Computed values

tetragonal PbTiO<sub>3</sub> in P4mm, neutral titanium monovacancy, vs. pure elements, 30 atoms/cell | LDA (remark: doubtful: it includes the strain energy of another functional's geometry) | defect formation enthalpy ΔH<sub>f</sub> 12.22 eV
orthorhombic FeS<sub>2</sub>, neutral iron monovacancy, 24-atom supercell, S-rich conditions | r2SCAN+rVV10 (remark: doubtful: it includes the strain energy of another functional's geometry) | defect formation enthalpy ΔH<sub>f</sub> 1.06 eV
ZnSiN<sub>2</sub> in P3m1, neutral silicon self-interstitial, vs. pure elements, 36 atoms/cell | PBE (remark: doubtful: it includes the strain energy of another functional's geometry) | defect formation enthalpy ΔH<sub>f</sub> 4.51 eV
RbAu<sub>4</sub>In<sub>6</sub> in P-6m2, neutral gold on the indium site (4-fold site), vs. pure elements, 33 atoms/cell | r²SCAN | defect formation enthalpy ΔH<sub>f</sub> 0.40 eV